DFT results

| crystal | space group | system | method | volume in RPBE [Å³ per atom] | formation energy in RPBE [eV per atom] | largest moment on an atom in RPBE [μB] |
|---|---|---|---|---|---|---|
| UNbC2 | R-3m | compare: elements | RPBE | 13.13 | -0.433 | 0.48 |